DFT results

| formula | system | functional | remark | ²⁷Al Fermi contact coupling A_iso [MHz] | ²⁷Al dipolar hyperfine coupling b (A∥ = a_iso + 2b) [MHz] |
|---|---|---|---|---|---|
| α-aluminum oxide | N_O-Mg_Al, charge +3, spin 1/2, about C1 symmetry, nucleus: Al with 6 O at 1.84 to 1.97 Å, 2.73 Å from the atom with the most spin | DD-PBE0 on HSE06 geometries | the isotropic part lacks core polarization | 17.3 | 2.33 |